First-principles data

## MnBa2As2O8 [P-1], substitutional Sn on the As site, site fraction 1/4
DFT (PBEsol) results
calculated E_LUMO − E_HOMO: 0.288 eV

## ScCuSe2 [P3m1]
r2SCAN meta-GGA results
E_f: -1.29 eV/atom

## Mg2GeO4 (magnesium orthogermanate) [Pbam], neutral Mg vacancy, supercell size: 28 atoms
DFT (PBEsol) results
net spin magnetisation per cell: 1.999 μ_B

## breyite (CaSiO3) [P-1], H substituting for O (site 1 of 9), 1 in 36
HSE06 hybrid DFT results
remark: doubtful: it includes the strain energy of another functional's geometry
ΔE_sub: 7.74 eV

## Sn3GeSi2 [Cm]
AM05 results
electronic DOS in a window of about ±0.4 eV centered on the Fermi energy: 0.086 states/eV per atom

## TaMo5 [P-3m1], (10-10) surface, 3.9 Å film
DFT (PBEsol) results
electronic DOS in a window of about ±0.2 eV centered on the Fermi energy: 1.165 states/eV per atom

## 1T-vanadium disulfide [P-3m1], substitutional Te on the vanadium site, site fraction 1/9
PBEsol+DMFT results
max. long-lived d moment (PM state): 0.485 μ_B
largest equal-time local magnetic moment of any d shell: 1.914 μ_B

## NiCa4O6 [R-3c], substitutional Sc on the Ca site (8-fold site), 12.5% Sc-doped
HISS results
remark: doubtful
calculated maximum gap around the Fermi energy: 2.743 eV

## AlInScY [P4mm], neutral Sc vacancy, supercell size: 32 atoms
r2SCAN+SOC results
electronic DOS in a window of about ±0.4 eV centered on the Fermi energy: 0.556 states/eV per atom

## LaScAu4In2 [R-3m], Cd substituting for Au (14-fold site), 1 in 16
r2SCAN meta-GGA results
electronic DOS in a window of about ±0.4 eV centered on the Fermi energy: 0.421 states/eV per atom

## Al3Ga2N5 [C2/m]
DFT (PBEsol) results
volume per atom: 8.7 Å3/atom

## HfNbSeTe3 [Pm], neutral Nb-on-Te antisite (site 2 of 3), 24-atom cell
vdW-DF-C09 results
electronic DOS in a window of about ±0.4 eV centered on the Fermi energy: 0.501 states/eV per atom

## LaBr2 (lanthanum dibromide) [R3m]
rev-vdW-DF2 results
calculated E_gap: 0.00 eV

## PdIrBaO6 (11-20) surface [P312], film 5.2 angstroms in thickness
DFT (PBEsol) results
electronic DOS in a window of about ±0.2 eV centered on the Fermi energy: 0.578 states/eV per atom
degree of spin polarisation around E_F: -18.82 %

## B2 PdSc, neutral interstitial O atom, supercell size: 32 atoms
HSE06 hybrid DFT results
electronic DOS in a window of about ±0.4 eV centered on the Fermi energy: 0.484 states/eV per atom

## Cu3Pt2 [C2/m], neutral Cu vacancy (site 1 of 2), 30-site supercell, μ_Pt at the Pt-rich limit
r2SCAN meta-GGA results
defect formation energy: 1.07 eV

## BaMgAgGa [R3m], (11-20) surface, 9.4 Å film
TM results
remark: doubtful: it includes the strain energy of another functional's geometry
E_surf: 0.77 J m-2

## InMgCa (100) surface [P4/nmm], film 13.3 angstroms in thickness
HSE06 hybrid DFT results
remark: doubtful: it includes the strain energy of another functional's geometry
E_surf: 0.75 J m-2

## Cu2C3S3 [P-1], Ru substituting for Cu (site 2 of 3), 12.5% Ru
DFT-LDA results
electronic DOS in a window of about ±0.4 eV centered on the Fermi energy: 0.308 states/eV per atom

## Al27CuNi17 [R3m]
mBEEF results
electronic DOS in a window of about ±0.4 eV centered on the Fermi energy: 0.259 states/eV per atom

## Ru3CoRh2Al6 [Cmmm], Pt substituting for Co, 1 in 4
r2SCAN meta-GGA results
ΔE_sub: -1.60 eV

## Ta2Ti (110) surface [I4/mmm], film 7.0 angstroms in thickness
DFT (PBEsol) results
electronic DOS in a window of about ±0.2 eV centered on the Fermi energy: 1.616 states/eV per atom

## Zn4Mg6Ba [P-6m2], neutral Zn vacancy (9-fold site), 33-atom supercell, elemental reference states
OFR2 results
remark: doubtful: it includes the strain energy of another functional's geometry
defect formation energy: 0.99 eV

## PdSbF6 (001) surface [Fm-3m], film 12.5 angstroms in thickness
MGGAC results
workfunction: 6.40 eV